Computed values

Crystal  Space group  Theory  Result
Sr-In-Bi compound Sr$_5$In$_4$Bi$_5$  No. 104  r2SCAN+rVV10  distance between the nearest indium and bismuth atoms 2.89 Å; distance between the nearest strontium and bismuth atoms 3.29 Å
CsKC2  Pnma  r²SCAN  shortest C–C bond length 1.26 Å; distance between the nearest potassium and carbon atoms 2.98 Å; distance between the nearest cesium and carbon atoms 3.36 Å